Q: What does ωB97M-V//ωB97X-D3(BJ) give for the gas-phase dissociative ionization e⁻ + Et2S2 → CH3CH2SS + C2H5⁺ + 2 e⁻ (parent molecule: diethyl disulfide) (remark: not checked against measurements)?
A: The E_th (thermochemical, 0 K) is 10.47 eV.

Q: What does r2SCAN+rVV10 on rescaled PBEsol geometries give for cleavage through a sheet of Se on Co sites in the (0001) plane of Co (P63/mmc) (4.78 Se per nm² or 1 per 4 primitive cells of the plane, neutral cell, cut between atomic planes 1.98 Å apart) (remark: not checked against measurements)?
A: The Griffith work of fracture after relaxation (both fracture surfaces together) is 3.35 J m-2.

Task: estimate the DFT (PBEsol) result for wurtzite-type AlN with boron substituted on 16.7% and lutetium on 16.7% of the cation sites (zero pressure, one Al32B8Lu8N48 SQS).
Answer: static dielectric tensor component ε_11 = ε_22 at constant strain (3 ∥ c) 10.69 and low-frequency dielectric constant for E ∥ c, clamped cell 14.62

Task: estimate the PBE0-D3(BJ)//ωB97X-D3(BJ) result for the gas-phase ion-pair formation e⁻ + SiH2Ph → SiHPh⁺ + H⁻ + e⁻ (remark: not checked against measurements).
Answer: E_th (thermochemical, 0 K) 9.98 eV

Task: estimate the r2SCAN+rVV10 result for ZrCp(NMe2)3 adsorbed on a free monolayer of h-BN (molecular adsorption, coverage 0.74 nm⁻²).
Answer: surface deformation energy 0.01 eV, adsorbate contribution to the deformation energy 0.09 eV, interaction term of the adsorption energy, with adsorbate and surface in their deformed geometries -0.77 eV and ΔE_c,nl on adsorption (nonlocal dispersion term) -0.54 eV

Task: estimate the r2SCAN-D4//PBE0-D3(BJ) result for the gas-phase reaction Ir(acac)3 → Ir(acac)2 + acac (acac: acetylacetonate) (remark: not checked against measurements).
Answer: ΔH_298K of reaction 313.8 kJ/mol

Task: estimate the transition-state theory on rev-vdW-DF2//r2SCAN+rVV10 (no better than guessing on published processes) result for the initial uptake of bis(cyclopentadienyl)ruthenium after the inhibitor bis(dimethylamino)dimethylsilane (100 Pa; a full layer wherever it stays) on bare TiN(100) versus amorphous Si3N4 with 4.3 NH2 and 4.3 NH per nm² (precursor at 10 Pa) (remark: this method missed its lab check on sticking probabilities; first steps on ideal surfaces, not a film's selectivity; one patch of a glass that a learned potential made; the limits are for a further step that takes 1 s or no time; the slab has a lower form; this approach missed its lab check on selectivity; uptake on TiN(100) is rough).
Answer: lower bound on log₁₀(r_TiN(100)/r_Si3N4) at 150 °C 11.9, lower bound on log₁₀(r_TiN(100)/r_Si3N4) at 250 °C 9.8, lower bound on log₁₀(r_TiN(100)/r_Si3N4) at 350 °C 8.4, upper-bound log10 uptake-rate ratio TiN(100)/Si3N4 at 150 °C 16.9, upper-bound log10 uptake-rate ratio TiN(100)/Si3N4 at 250 °C 13.9 and upper-bound log10 uptake-rate ratio TiN(100)/Si3N4 at 350 °C 11.8

Q: What does r2SCAN meta-GGA give for a Ni atom occupying a Ga lattice site in β-gallium oxide (6-fold O-coordinated Ga site, mean distance 2.00 Å, total magnetic moment 1 μB for q = 0 and 2 μB for q = -1) (remark: such barriers missed their lab check, and real ones can be far lower)?
A: The classical e⁻ capture barrier (CCD curve crossing, q_initial = 0) is 0.09 eV and the Marcus barrier for electron capture in charge state 0 is 0.11 eV.

Q: What does transition-state theory on rev-vdW-DF2//r2SCAN+rVV10 give for tetrakis(tert-butoxo)hafnium adsorbed on a full inhibitor layer of pyridine (bound by pyridine → C5H4N* + ½ H2; 4.7 per nm²) on bare copper(111) (cell footprint 1.48 nm², gas pressure set to 10 Pa) (remark: not checked against measurements; with estimated vibrations)?
A: The log10 of the equilibrium fractional coverage of the molecular (non-dissociated) precursor state at 250 °C, ignoring its reactions is -10.9.

Q: What does LAK on r2SCAN geometries give for an O atom (bonded to 1 In and 2 Ga; 2.54 Å from the defect) at interstitial H (charge -1; as H on metal; nearest metals Ga at 1.6 Å, In at 1.9 Å, Ga at 2.7 Å, Zn at 3.1 Å and Ga at 3.2 Å) in amorphous indium gallium zinc oxide with an atomic ratio of In:Ga:Zn = 2:2:1 (remark: such values missed their lab check; a learned potential made the glass; usually not the lowest form at this charge)?
A: The oxygen-17 quadrupolar coupling C_Q is 4.74 MHz.

Q: What does r2SCAN+rVV10//rev-vdW-DF2 give for C2H5* → CH3CH* + H* on Si/Ti-terminated Ti5Si3(0001) (remark: the same calculation in rev-vdW-DF2 missed its lab check; run without spin, with rev-vdW-DF2's change with spin added; the program warned about an electronic state; the barrier may be too low, as DFT didn't follow the whole path)?
A: The activation barrier relative to the adsorbed reactant is 1.05 eV.

Task: estimate the HSE06 on r2SCAN geometries result for the full screw dislocation in gallium phosphide (GaP) (F-43m) (Burgers vector 1/2⟨110⟩, line along ⟨110⟩, core structure: glide set, reconstructed with a double period, dipole array with cores 19 Å apart) (remark: this method missed its lab check).
Answer: highest occupied level relative to the bulk VBM (bulk band gap 2.23 eV) 0.17 eV and lowest unoccupied level relative to the bulk VBM (bulk band gap 2.23 eV) 1.85 eV

Task: estimate the r2SCAN on HSE06 geometries result for the In–vacancy pair in silicon (Si) (charge -2, spin 1/2, about C2h symmetry, nucleus: Si with 4 Si at 2.35 to 2.36 Å, 3.92 Å from the atom with the most spin, mean of 4 alike) (remark: rough, as it's sensitive to the k-mesh; the isotropic part lacks core polarization).
Answer: ²⁹Si isotropic hyperfine coupling constant -8.73 MHz and ²⁹Si dipolar hyperfine coupling T (A∥ = a_iso + 2T) -2.05 MHz

Q: What does BEEF-vdW on rescaled rev-vdW-DF2 geometries give for the NiAl(110) slab with one Cl atom substituted at the Al site 4.2 Å below its Al/Ni-terminated surface (remark: the same calculation in rev-vdW-DF2 missed its lab check on pure metals)?
A: The Cl_Al defect formation energy with chemical potentials fixed by gas-phase HCl minus ½ H2 for Cl and the elemental solid for Al is 4.56 eV.

Task: estimate the r2SCAN-D4//PBE0-D3(BJ) result for the gas-phase reaction [PbI2]2 → 2 PbI2 (remark: not checked against measurements).
Answer: dissociation enthalpy at 298 K 108.3 kJ/mol

Task: estimate the HSE06 at r2SCAN's lattice result for a defect pair of a F atom occupying an O lattice site and a Si monovacancy in α-quartz silica (P3_221) (charge -1, C1 symmetry, local vibrational mode: the highest of 2, mainly a stretch of O-O, in a phonon gap) (remark: its lab check passed, but had no case like this).
Answer: vibrational frequency in the harmonic approximation 1064 1/cm